Computed values

When SrVCoP2 (space group I-4m2) is calculated with HLE17, the net magnetization is 0.5 μB/atom.

When a Sn atom occupying a P lattice site in BaO₈P₂Si (space group C2/m, no. 12) (substituted fraction x = 1/8) is calculated with PBEsol+D3(BJ) (remark: doubtful: it includes the strain energy of another functional's geometry), the energy of substitution is 7.0 eV.

We ran r²SCAN+D3(BJ)-ATM on a neutral In vacancy (next to 12 Cu and 4 In) in Cu8In3Sn (space group P3m1) (36-atom cell) and found that its D(E) averaged from about 0.4 eV below to about 0.4 eV above E_F is 0.265 states/eV per atom.

We ran HSE06 on Zr substituting for V in VCr2AlB4 (space group Pmmm) (1 in 4) and found that its D(E) averaged from about 0.4 eV below to about 0.4 eV above E_F is 0.219 states/eV per atom.

When Co₂Ni₂Ti₃Zn (space group Cm, no. 8) is calculated with PBEsol, the crystal density is 7.399 g/cm³, the average distance from each atom to its closest neighbor is 2.466 Å, the average distance from Co to its 8 nearest neighbors is 2.533 Å and the average distance from Ni to its 8 nearest neighbors is 2.533 Å.

When InLaMgSr (space group F-43m, no. 216) is calculated with r²SCAN, the a is 8.051 Å, the crystal density is 4.655 g/cm³, the average distance from each atom to its closest neighbor is 3.486 Å and the closest atom–atom distance is 3.486 Å.

When the (010) facet of Ag₂SSe₂Sn (space group Cmc2₁, no. 36) (10.9 Å slab) is calculated with rMS-RPBEl (remark: doubtful: it includes the strain energy of another functional's geometry), the surface energy γ is 0.1 J m-2.

When a neutral Ag-on-Ca antisite in CaAg2Si2 (space group I4/mmm) (25-atom cell, from the pure elements) is calculated with PBEsol, the E_f is 3.4 eV.